V6Mn5Ni [Immm] by r²SCAN -> net moment 0.08 μB/atom
CoV3(PO4)4 [P1] by r²SCAN+U -> elastic constant (C45) -0.8 GPa, elastic constant (C46) -4.2 GPa, elastic constant (C56) -3.6 GPa
Ba9La2S12 [C2/m] by r²SCAN+rVV10 -> electrons per atom (filled shells, Ba 5p) 6.0, band centre from the valence band top (filled shells, Ba 5p) -11.52 eV, electrons per atom (filled shells, La 5d) 1.7, electrons per atom (filled shells, La 4f) 0.2, band centre from the valence band top (filled shells, La 4f) -0.55 eV, electrons per atom (filled shells, S 3p) 5.3
C8H8Cl2CoN4 [I4122] by r²SCAN+rVV10 shifted to the HSE06 gap -> onset of direct absorption at 1 per μm 3.85 eV, computed onset above band gap 0.20 eV, onset of direct absorption at 10 per μm 4.50 eV, direct absorption at 589 nm 0.00 per μm, efficiency of an ideal solar cell 0.5 μm thick by direct absorption 0.2 %